compound	space group	functional	remark	enthalpy of formation [eV per atom]
In2Ga3P5	C2	HSE06	doubtful: it includes the strain energy of another functional's geometry	-0.42
Ga3Mn	P42/mnm	PBEsol	-	-0.19
Sn3CuAuCo	P-3m1	PBEsol	-	-0.13
ZnCuHf	P-62m	HSE06	doubtful: it includes the strain energy of another functional's geometry	-0.19